Computed values

r2SCAN+SOC run on half-Heusler ThRhSb, V_Th× defect, periodic cell with 24 atoms finished: calculated width of the largest electronic gap close to E_F = 0.662 eV, calculated HOMO-LUMO energy gap ΔE_HL = 0.000 eV
DSH run on CsH2N [P1] finished: calculated width of the largest electronic gap close to E_F = 5.192 eV, calculated HOMO-LUMO energy gap ΔE_HL = 5.192 eV
DFT-PBEsol run on BaSr2Au6 (10-10) surface [P6/mmm], 21.4 Å thin film finished: E_vac − E_F = 3.6 eV
r2SCAN+D3(BJ) run on KYO2 (11-20) surface [P6_3/mmc], 3.4 Å thin film finished: surface energy = 1.1 J/m²